[HSE06] Mg3RuPd2Sn3 (P-62m), (10-10) surface, 6.6 Å film: density of states within about 0.2 eV of the Fermi energy = 0.463 states/eV per atom
[HSE06] Ta3V2Mo3 (Immm), (010)-oriented surface, 4.5 Å film: density of states within about 0.2 eV of the Fermi energy = 0.919 states/eV per atom
[PBEsol] Zr4TaC4 (I4/m), (100)-oriented surface, 7.3 Å film: density of states within about 0.2 eV of the Fermi energy = 0.396 states/eV per atom
[r2SCAN+D3(BJ)] WReS3Se (Cm), two-dimensional (2D) nanosheet, 2 layers: density of states within about 0.2 eV of the Fermi energy = 0.465 states/eV per atom
[HSE06] Au3InSbBi (P21/m), (001) surface, 8.8 Å film: density of states within about 0.2 eV of the Fermi energy = 0.344 states/eV per atom
[HSE06] Mg2Zr2Zn (I4/mmm), (101)-oriented surface, 9.3 Å film: density of states within about 0.2 eV of the Fermi energy = 0.658 states/eV per atom
[r2SCAN+rVV10] Co2AsTe2 (P63/mmc): density of states within about 0.2 eV of the Fermi energy = 0.470 states/eV per atom
[r2SCAN+rVV10] NbNi2Al (P4/mmm): density of states within about 0.2 eV of the Fermi energy = 0.668 states/eV per atom, Fermi velocity averaged over the Fermi surface = 4.326 10⁵ m/s
[r2SCAN] MAX-phase Ti2GaC, (10-10)-oriented surface, 7.9 Å film (remark: doubtful): density of states within about 0.2 eV of the Fermi energy = 0.603 states/eV per atom
[r2SCAN] VPt3 (P2_1/m), (100)-oriented surface, 9.4 Å film: density of states within about 0.2 eV of the Fermi energy = 0.867 states/eV per atom
[PBEsol] Ti8Ta (I4/mmm), (110)-oriented surface, 6.1 Å film: density of states within about 0.2 eV of the Fermi energy = 2.036 states/eV per atom
[HSE12s] Fe5As (Cmmm), (010)-oriented surface, 5.9 Å film: density of states within about 0.2 eV of the Fermi energy = 0.268 states/eV per atom, degree of spin polarisation around E_F = -0.36 %, highest spin magnetic moment among all atomic sites = 3.342 μ_B
[r2SCAN+D3(BJ)] Ni2TeSe3 (R-3m), sheet, 2 layers: density of states within about 0.2 eV of the Fermi energy = 0.444 states/eV per atom
[rev-vdW-DF2] Ti4SnPN2 (P-6m2), (11-20)-oriented surface, 6.2 Å film: density of states within about 0.2 eV of the Fermi energy = 0.563 states/eV per atom
[HSE06] Cr (Im-3m): density of states within about 0.2 eV of the Fermi energy = 0.422 states/eV per atom, Fermi velocity averaged over the Fermi surface = 7.495 10⁵ m/s
[PBEsol] HfMo2Ga2, (100)-oriented film, about 10 Å thick (on the ordered crystal's own axes), with In for the outermost Ga: density of states within about 0.2 eV of the Fermi energy = 0.782 states/eV per atom
[HSE06] Zr2TaGe2 (P4/mbm), (100)-oriented surface, 6.9 Å film: density of states within about 0.2 eV of the Fermi energy = 0.624 states/eV per atom
[PBEsol] Pd8CuSi2 (Immm), (001)-oriented surface, 11.4 Å film: density of states within about 0.2 eV of the Fermi energy = 0.494 states/eV per atom
[WC] D019 MoCo3 (P6_3/mmc): density of states within about 0.2 eV of the Fermi energy = 0.820 states/eV per atom, degree of spin polarisation around E_F = 0.76 %, highest spin magnetic moment among all atomic sites = 0.317 μ_B
[r2SCAN+rVV10] TiTaNiAu (P4mm), (110)-oriented surface, 4.5 Å film: density of states within about 0.2 eV of the Fermi energy = 0.978 states/eV per atom
[HSE06] YScGa (P4/nmm), (100) surface, 6.4 Å film: density of states within about 0.2 eV of the Fermi energy = 0.747 states/eV per atom
[r2SCAN] AuCu2Zn, (110)-oriented film, about 9 Å thick ({101} on the underlying tetragonal axes), with Cd for the outermost Au: density of states within about 0.2 eV of the Fermi energy = 0.296 states/eV per atom
[LDA] Zr2TiSnTe8 (P2/m), two-dimensional (2D) nanosheet, 1 layer: density of states within about 0.2 eV of the Fermi energy = 0.300 states/eV per atom
[HSE06] Zr5Ti4Ir4 (I4/m), (110) surface, 22.4 Å film: density of states within about 0.2 eV of the Fermi energy = 0.532 states/eV per atom